We ran DFT (LDA) on K3RbTa4O12 (C2) (remark: doubtful: it includes the strain energy of another functional's geometry) and found that its ΔE_mix vs. C2/m RbTaO3 and C2/m KTaO3 is -0.211 meV atom⁻¹.